Computed values

intermetallic Mn₃Ir(0001) surface (space group P6₃/mmc) | r2SCAN meta-GGA | r²SCAN adsorption energy of H₂O -0.49 eV | r²SCAN adsorption energy of NH₃ -0.76 eV | adsorption energy of H₂O relative to that of NH₃ at the r²SCAN level 0.28 eV
WB2 (space group P-6m2), (10-11) surface, slab: large | r2SCAN meta-GGA | r²SCAN adsorption energy of H₂O -1.00 eV | r²SCAN adsorption energy of NH₃ -1.46 eV | adsorption energy of H₂O relative to that of NH₃ at the r²SCAN level 0.46 eV
ruthenium diboride(101̄0) surface (space group P6₃/mmc), slab: large | r2SCAN meta-GGA | r²SCAN adsorption energy of H₂O -0.80 eV | r²SCAN adsorption energy of NH₃ -1.53 eV | adsorption energy of H₂O relative to that of NH₃ at the r²SCAN level 0.72 eV
CdIr₅NiMgB₂(100) surface (space group Cmmm), slab: large | r2SCAN meta-GGA | r²SCAN adsorption energy of H₂O -0.84 eV | r²SCAN adsorption energy of NH₃ -1.45 eV | adsorption energy of H₂O relative to that of NH₃ at the r²SCAN level 0.61 eV
intermetallic IrPd₁₂Pt₁₂Cu₇(111) surface (space group Pm3̄m), slab: large | r2SCAN meta-GGA | r²SCAN adsorption energy of H₂O -0.75 eV | r²SCAN adsorption energy of NH₃ -1.61 eV | adsorption energy of H₂O relative to that of NH₃ at the r²SCAN level 0.86 eV
intermetallic Co₃Ni₂(110) surface (space group P4₁32), slab: large | r2SCAN meta-GGA | r²SCAN adsorption energy of H₂O -0.66 eV | r²SCAN adsorption energy of NH₃ -0.99 eV | adsorption energy of H₂O relative to that of NH₃ at the r²SCAN level 0.34 eV
tungsten nickel phosphide (WNiP) (space group P6̄2m), (112̄1)-oriented surface, slab: large | r2SCAN meta-GGA | r²SCAN adsorption energy of H₂O -1.03 eV | r²SCAN adsorption energy of NH₃ -1.45 eV | adsorption energy of H₂O relative to that of NH₃ at the r²SCAN level 0.42 eV
IrCu3 (space group P4/nmm), (001) surface, slab: large | r2SCAN meta-GGA | r²SCAN adsorption energy of H₂O -0.43 eV | r²SCAN adsorption energy of NH₃ -0.72 eV | adsorption energy of H₂O relative to that of NH₃ at the r²SCAN level 0.30 eV
Mo5Re (space group P21/m), slab: large | r2SCAN meta-GGA | r²SCAN adsorption energy of H₂O -0.74 eV | r²SCAN adsorption energy of NH₃ -1.15 eV | adsorption energy of H₂O relative to that of NH₃ at the r²SCAN level 0.42 eV
Ni2Ir3Ga3 (space group P4/mmm), (104) surface, slab: large | r2SCAN meta-GGA | r²SCAN adsorption energy of H₂O -0.47 eV | r²SCAN adsorption energy of NH₃ -1.20 eV | adsorption energy of H₂O relative to that of NH₃ at the r²SCAN level 0.73 eV
molybdenum gallium carbide (Mo₄Ga₂C₃) (space group P6̄m2), (0001)-oriented surface, slab: large | r2SCAN meta-GGA | r²SCAN adsorption energy of H₂O -0.55 eV | r²SCAN adsorption energy of NH₃ -0.91 eV | adsorption energy of H₂O relative to that of NH₃ at the r²SCAN level 0.37 eV
Rh₃Mo₂VTi₂C₄(0001) surface (space group P6₃/mmc), slab: large | r2SCAN meta-GGA | r²SCAN adsorption energy of H₂O -0.45 eV
dinickel nitride(110) surface (space group P4/mmm) | r2SCAN meta-GGA | r²SCAN adsorption energy of H₂O -0.61 eV | r²SCAN adsorption energy of NH₃ -1.00 eV | adsorption energy of H₂O relative to that of NH₃ at the r²SCAN level 0.40 eV
face-centered cubic cobalt(111) surface | r2SCAN meta-GGA | r²SCAN adsorption energy of H₂O -0.38 eV
intermetallic NiPt(001) surface (space group P4/mmm), slab: large | r2SCAN meta-GGA | r²SCAN adsorption energy of H₂O -0.41 eV
Cu6PtO8 (space group P2/m), (102) surface, slab: large | r2SCAN meta-GGA | r²SCAN adsorption energy of H₂O -1.44 eV | r²SCAN adsorption energy of NH₃ -2.15 eV | adsorption energy of H₂O relative to that of NH₃ at the r²SCAN level 0.71 eV
intermetallic Co₃Ir₂Pt(0001) surface (space group P3m1), slab: large | r2SCAN meta-GGA | r²SCAN adsorption energy of H₂O -0.27 eV
intermetallic IrZn(101̄0) surface (space group P6̄m2), slab: large | r2SCAN meta-GGA | r²SCAN adsorption energy of H₂O -0.40 eV | r²SCAN adsorption energy of NH₃ -0.71 eV | adsorption energy of H₂O relative to that of NH₃ at the r²SCAN level 0.31 eV
Ni₆BP₂(112̄1) surface (space group P6̄2m), slab: large | r2SCAN meta-GGA | r²SCAN adsorption energy of H₂O -0.60 eV
manganese cobalt boride (MnCo₃B₄) (space group Pm), (001)-oriented surface, slab: large | r2SCAN meta-GGA | r²SCAN adsorption energy of H₂O -0.73 eV
platinum silver fluoride (PtAg₂F) (space group R3m), (0001)-oriented surface, slab: large | r2SCAN meta-GGA | r²SCAN adsorption energy of H₂O -1.14 eV | r²SCAN adsorption energy of NH₃ -1.63 eV | adsorption energy of H₂O relative to that of NH₃ at the r²SCAN level 0.49 eV
copper oxide (Cu₂₉O₁₆) (space group R3̄m), (011̄2)-oriented surface, slab: large | r2SCAN meta-GGA | r²SCAN adsorption energy of H₂O -1.03 eV | r²SCAN adsorption energy of NH₃ -1.47 eV | adsorption energy of H₂O relative to that of NH₃ at the r²SCAN level 0.44 eV
Ir2CuB (space group Cmcm), slab: large | r2SCAN meta-GGA | r²SCAN adsorption energy of H₂O -0.59 eV
intermetallic CoPt₂(0001) surface (space group P3̄m1), slab: large | r2SCAN meta-GGA | r²SCAN adsorption energy of H₂O -0.32 eV
intermetallic W₂Pt(001) surface (space group P4/nmm), slab: large | r2SCAN meta-GGA | r²SCAN adsorption energy of H₂O -0.49 eV | r²SCAN adsorption energy of NH₃ -0.95 eV | adsorption energy of H₂O relative to that of NH₃ at the r²SCAN level 0.46 eV
Ni2PtP (space group Cmcm), (112) surface, slab: large | r2SCAN meta-GGA | r²SCAN adsorption energy of H₂O -0.70 eV | r²SCAN adsorption energy of NH₃ -1.15 eV | adsorption energy of H₂O relative to that of NH₃ at the r²SCAN level 0.44 eV
AuPd₅RhNi₂₅Ge₃₀BAs(011) surface (space group Pm), slab: large | r2SCAN meta-GGA | r²SCAN adsorption energy of H₂O -0.41 eV | r²SCAN adsorption energy of NH₃ -1.18 eV | adsorption energy of H₂O relative to that of NH₃ at the r²SCAN level 0.77 eV
cobalt iridium boride (Co₂IrB) (space group Pnma), (110)-oriented surface, slab: large | r2SCAN meta-GGA | r²SCAN adsorption energy of H₂O -0.82 eV | r²SCAN adsorption energy of NH₃ -1.19 eV | adsorption energy of H₂O relative to that of NH₃ at the r²SCAN level 0.37 eV
rhodium iridium germanide (RhIrGe) (space group Pnma), (210)-oriented surface, slab: large | r2SCAN meta-GGA | r²SCAN adsorption energy of H₂O -0.50 eV | r²SCAN adsorption energy of NH₃ -1.00 eV | adsorption energy of H₂O relative to that of NH₃ at the r²SCAN level 0.51 eV
nickel palladium platinum boride (Ni₃PdPt₆B) (space group Cmcm), (001)-oriented surface, slab: large | r2SCAN meta-GGA | r²SCAN adsorption energy of H₂O -0.46 eV | r²SCAN adsorption energy of NH₃ -1.01 eV | adsorption energy of H₂O relative to that of NH₃ at the r²SCAN level 0.55 eV
intermetallic Ni₅Al₆ (space group Cmcm), slab: large | r2SCAN meta-GGA | r²SCAN adsorption energy of H₂O -0.57 eV | r²SCAN adsorption energy of NH₃ -0.90 eV | adsorption energy of H₂O relative to that of NH₃ at the r²SCAN level 0.33 eV
intermetallic NiAg₇₁Al₈(001) surface (space group Pm), slab: large | r2SCAN meta-GGA | r²SCAN adsorption energy of H₂O -0.39 eV | r²SCAN adsorption energy of NH₃ -0.74 eV | adsorption energy of H₂O relative to that of NH₃ at the r²SCAN level 0.34 eV